Calculations on an In atom (neighbours O at 2.08, 2.09, 2.10, 2.20 and 2.32 Å; nearest metal In at 3.10 Å; 2.28 Å from the defect) at an O vacancy (charge +1; the missing O was bonded to 1 In, 2 Ga and 1 Zn; nearest metals Ga at 1.8 Å, Zn at 2.1 Å, In at 2.3 Å, Ga at 2.3 Å and Ga at 3.4 Å) in amorphous InGaZnO₄ with LAK on r²SCAN geometries (remark: not checked against measurements; a learned potential made the glass; it may ionize in a larger cell; the isotropic part lacks core polarization; this form is never the stable one in HSE06) yield an isotropic ¹¹⁵In hyperfine coupling of 356 MHz, a principal ¹¹⁵In hyperfine value (smallest in size) of 342 MHz, a principal ¹¹⁵In hyperfine value (middle in size) of 343 MHz and a principal ¹¹⁵In hyperfine value (largest in size) of 382 MHz.